Formula	Case	Functional	Remark	⁷¹Ga QCC (C_Q) [MHz]
low-density amorphous structure of InGaZnO4 at 5.24 grams per cubic centimetre	Ga atom (bonded to 4 O at 1.85 to 1.93 Å), sample 2, generated by quenching, no defect introduced	LAK on r²SCAN geometries	such values missed their lab check; a learned potential made the glass	-18.4